First-principles data

Compound, System, Theory, Remark, Result
"Zn/Zr co-substituted AlN in the layered hexagonal phase, kept flat, with cation-site fractions of 8.33% and 8.33%, respectively", "wz (0001) in-plane lattice, ε_∥ = -3%, 1 SQS, Al40Zn4Zr4N48", HSE06 on r²SCAN+rVV10 geometries, this method missed its lab check, calculated bandgap (counting any defect levels) 3.15 eV
beta-silicon nitride, "silicon–titanium defect pair (SiN–TiSi), charge +3, spin 1, on the N site with 3 Si at a mean 1.74 Å, about Cs symmetry, nucleus: Si with 4 N at 1.70 to 1.76 Å, 2.8 Å from the atom with the most spin", PBEsol on HSE06 geometries, the isotropic part lacks core polarization, Si-29 contact hyperfine constant -1.79 MHz; ²⁹Si anisotropic HFCC A_aniso (A∥ = A_iso + 2A_aniso) -0.65 MHz